[DFT-HSE06] GeSc2SeTe3(010) surface in #44, 8.8 Å film: electron affinity χ = 3.7 eV
[DFT-PBEsol] GaAl2As3(100) surface in #119, 6.0 Å film: electron affinity χ = 5.1 eV
[DFT-PBEsol] PbSn3O8 in Cmmm, (010) surface, 6.8 Å film: electron affinity χ = 7.0 eV
[rVV10] chalcopyrite CuGaS2(110) surface in #122, 9.5 Å film: electron affinity χ = 4.4 eV
[DFT-r2SCAN] MgS2 in R-3m, (11-20) surface, 9.8 Å film: electron affinity χ = 3.7 eV
[DFT-PBEsol] Na2MnCl4(010) surface in #55, 17.6 Å film: electron affinity χ = 3.3 eV
[HSE06@PBE] Na2PdC2(11-20) surface in #164, 8.9 Å film: electron affinity χ = 3.0 eV
[DFT-r2SCAN] WSeTe, Bi substituting for W in a sheet, 1 in 12: electron affinity χ = 4.6 eV
[DFT-PBE] In2Al3As5(11-20) surface in #160, 4.1 Å film: electron affinity χ = 3.4 eV
[DFT-PBEsol] HfSiO4(010) surface in #65, 13.0 Å film: electron affinity χ = 5.6 eV
[DFT (LDA)] 3R-MoS2 in #160, atomically thin sheet, 1 layer: electron affinity χ = 4.4 eV [lab value: MoS2 (P63/mmc): electron affinity 4 eV]
[DFT-PBE] Li2NbBiO6(11-20) surface in #148, 5.2 Å film: electron affinity χ = 5.4 eV
[WC] KF(001) surface in #225, 16.0 Å film: electron affinity χ = 0.7 eV
[DFT-PBEsol] Te2GeO6(010) surface in #14, 10.3 Å film: electron affinity χ = 4.3 eV
[DFT-PBEsol] ZrSiO4, (001) film, about 13 Å thick: electron affinity χ = 3.3 eV
[DFT (LDA)] Ga3P2Sb(11-20) surface in #156, 6.0 Å film: electron affinity χ = 5.1 eV
[PBE0@PBE] α-cristobalite GeO2(100) surface in #92, 7.5 Å film: electron affinity χ = 4.0 eV
[DFT-r2SCAN] AlSb(110) surface, 4.4 Å film: electron affinity χ = 3.7 eV [lab value: electron affinity 3.65 eV (single crystal, (110) face, photoelectric threshold minus gap)]
[DFT-PBE] cadmoselite (CdSe), (10-10) surface, 3.7 Å film: electron affinity χ = 3.8 eV [lab value: CdSe (P63mc): electron affinity 4.95 eV (approximate value)]
[r²SCAN+D3(BJ)] 2H-WSSe, atomically thin sheet, 3 layers (remark: doubtful): electron affinity χ = 5.4 eV
[DFT-PBEsol] InAlN2(110) surface in #122, 10.0 Å film: electron affinity χ = 4.4 eV
[DFT-PBEsol] SnGeSi(001) surface in #12, 5.3 Å film, hydrogen-capped: electron affinity χ = 3.6 eV
[DFT-HSE06] BN in #187, atomically thin sheet, 3 layers: electron affinity χ = 0.8 eV [lab value: BN (cubic, F-43m): electron affinity -0.3 eV]
[optB88-vdW] Al2AsSb in R3m, (11-20) surface, 10.5 Å film: electron affinity χ = 4.6 eV